formula	symmetry	functional	density of states within about 0.2 eV of the Fermi level [states/eV per atom]	mean Fermi velocity [10⁵ m/s]	spin polarisation near the Fermi level [%]	largest spin moment on one atom [μB]
MnFe2Co	Imm2	DFT (PBE)	0.984	2.634	32.22	2.378